DFT results

- 2H-MoTe2 [No. 194], Li_Mo defect: r2SCAN+rVV10 r_min(Li–Te), charge state q = 0 2.70 Å, distance of the Li atom from the lattice site, charge 0 0.56 Å, r_min(Li–Te), charge state q = -3 2.75 Å, distance of the Li atom from the lattice site, charge -3 0.13 Å
- rhombohedral Sb2Te3 [R-3m], interstitial Li: DD-RSH-CAM r_min(Li–Te), charge state q = +1 2.91 Å